Computed values

With PBEsol, we obtain for cubic BiY3O (Pm-3m, cubic) a density of states within about 0.4 eV of the Fermi level of 0.965 states/eV per atom and a highest zone-centre vibration of the computed cell of 356.8 cm⁻¹. Calculations on trigonal In2YS3 (P-3m1, trigonal) with PET-OMat-S (machine-learned potential) yield a bulk modulus of 45 GPa. Calculations on trigonal HfNa2F6 (P-31m, trigonal) with PET-MAD-S 1.6 (machine-learned potential) yield a volume of 14 Å³ per atom. Calculations on tetragonal Co3Ni2Cu (P4/mmm, tetragonal) (on the lattice of PtNi2Co3) with LDA yield a net moment of 1.1 μB per atom. Calculations on monoclinic BiHgSbF8 (Cm, monoclinic) with r2SCAN+SOC yield a mean electron mass of 1.27 electron masses. With MACE-MPA-0 (machine-learned potential), we obtain for tetragonal CuRb4KO2Se (P4/mmm, tetragonal) an energy of formation of -1.1 eV per atom. Calculations on monoclinic Au2MgF8 (C2/m, monoclinic) (-4.5% biaxial strain in the (001) plane) with r2SCAN+D3(BJ) yield a lowest optical phonon at the zone centre (negative if imaginary) of -49.74 cm⁻¹. Calculations on trigonal ordered CGe3.5Si1.5 (P3m1, trigonal) with PBEsol yield an energy of formation of 0.4 eV per atom. Calculations on Ge2IBr3 (P-3m1) with SCAN0 yield a computed band gap of 3.5 eV. Calculations on orthorhombic Bi3YO4Se2 (Amm2, orthorhombic) (-1% biaxial strain in the (001) plane) with r2SCAN yield a computed band gap of 1.9 eV. Calculations on orthorhombic ErSBr (Pmmn, orthorhombic) with rVV10 (remark: doubtful: the gap is so narrow that the bands may be inverted) yield a hole mass (harmonic mean over directions) of 0.461 m_e. With HSE06, we obtain for triclinic ZnCdSi2SbP3 (P1, triclinic) (at 2 GPa) a volume of 22 Å³ per atom. With HSE06, we obtain for KCuO (I4/mmm) a computed band gap of 2.8 eV. With DD-RSH-CAM, we obtain for orthorhombic Be2SbN3 (Cmc2_1, orthorhombic) (at 10 GPa) a computed smallest direct gap of 3.902 eV. With MS-PBEl, we obtain for GaBPSb (I212121) an energy of formation of 0.0 eV per atom. Calculations on tetragonal TaAlBa2O6 (P4/mmm, tetragonal) with LDA (remark: doubtful) yield a hole mass (harmonic mean over directions) of 1.374 m_e.